Computed values

HSE06 on r2SCAN geometries predicts that an O atom (bonded to 1 Ga and 2 Zn; 3.99 Å from the defect) at interstitial H (charge +1; as a hydroxyl; nearest metals Ga at 2.4 Å, Zn at 2.7 Å, Zn at 2.9 Å, Zn at 2.9 Å and Ga at 3.1 Å) in low-density amorphous InGaZnO4 (5.24 g/cm³) (remark: such values missed their lab check; a learned potential made the glass; the sign means little, as η is near 1) has a C_Q (e²qQ/h) of ¹⁷O of 4.46 MHz.